Computed values

PBEsol gives monoclinic Cr₂S₄Ti (C2/m, #12) (+1% uniaxial strain along [001]) an average DOS within approximately ±0.2 eV of the Fermi level of 0.518 states/eV per atom, a near-E_F spin polarization of 28.23 %, a maximum site-projected spin moment of 2.428 μ_B, a strain energy of 0.597 meV/atom and a longitudinal stress in uniaxial tension (+) or compression (−) of 1.175 GPa.
SevenNet-l3i5 (machine-learned potential) gives rhombohedral Pb₄S₄SeSn (R3m, #160) (-0.8% biaxial strain in the (11-20) plane) an atomic volume of 27.0 A^3/atom.
HSE06@PBE gives trigonal ordered W₀.₅Mo₀.₅Te₂ (P3̄m1, #164) (+1.5% biaxial strain in the (0001) plane) a calculated E_g (direct) of 1.321 eV.
MACE-MPA-0 (machine-learned potential) predicts that tetragonal PdPt₂Ti (P4mm, #99) (remark: without LO-TO splitting) has an ω_max(Γ) of 235 1/cm.
SevenNet-0 (machine-learned potential) gives Sr2PdCdO4 (P4/mmm) an atomic volume of 18.6 A^3/atom.
GW (G₀W₀@PBE) predicts that rock-salt BrNa (+4.5% biaxial strain in the (001) plane) has a calculated band gap of 6.34 eV. Experimentally, unstrained BrNa (rock-salt, Fm-3m) has a band gap of 7.5 eV (approximate).
PBEsol gives tetragonal CoCuNi₆ (P4/mmm, #123) (+1.6% uniaxial strain along [001]) a magnetization M of 0.67 μB per atom.
PBE gives HfVB2 (P63/mmc) an atomic volume of 11.9 A^3/atom.
BLYP gives orthorhombic CrCuS₄Ti (Ima2, #46) a magnetization M of 0.42 μB per atom.
PBE gives hexagonal Na₂Pt (P6₃/mmc, #194) (+1% biaxial strain in the (10-10) plane) (remark: without LO-TO splitting) an ω_max(Γ) of 217 1/cm.
LAK predicts that orthorhombic AlB₄V (Pmmm, #47) (on the lattice of TaAlB4) has an average DOS within approximately ±0.2 eV of the Fermi level of 0.371 states/eV per atom.
PBEsol gives orthorhombic Cl₂OSr₂ (Cmmm, #65) an atomic volume of 23.3 A^3/atom.